Hg0.125Zn0.8125Mg0.0625Te/In0.125Al0.125Ga0.75Sb on GaSb(110) / HSE06 + SOC / valence band lineup (first layer measured from the second layer) -0.675 eV / theoretical band gap of the first layer 1.62 eV / theoretical band gap of the second layer 0.645 eV
Si0.09375Ge0.90625/MgS0.6875Se0.3125 on GaAs(110) / HSE06 + SOC / valence band lineup (first layer measured from the second layer) 2.84 eV / theoretical band gap of the first layer 0.745 eV / theoretical band gap of the second layer 3.99 eV